DFT results

An O atom (bonded to 3 Ga; 2.60 Å from the defect) at interstitial H (charge -1; as a hydroxyl; nearest metals Ga at 2.5 Å, Ga at 2.5 Å, Ga at 2.7 Å, Ga at 2.9 Å and Ga at 3.1 Å) in Ga2O3 (amorphous) was studied in LAK on r2SCAN geometries (remark: such values missed their lab check; a learned potential made the glass; metals trap two of the electrons), where its ¹⁷O quadrupolar coupling constant C_Q equals 5.14 MHz.